DFT results

Crystal	Symmetry	Case	Theory	Thermopower S with 1e+18 carriers/cm³ at 600 K [uV/K]	Thermopower S with 1e+19 carriers/cm³ at 600 K [uV/K]	Thermopower S with 1e+20 carriers/cm³ at 600 K [uV/K]	Thermopower S with 1e+21 carriers/cm³ at 600 K [uV/K]
AgBaLaS$_3$	No. 63	CB electrons	HSE06+SOC	-549	-352	-168	-49
Cu2CdGeTe3S	Cm	holes	HSE06+SOC	511	321	166	78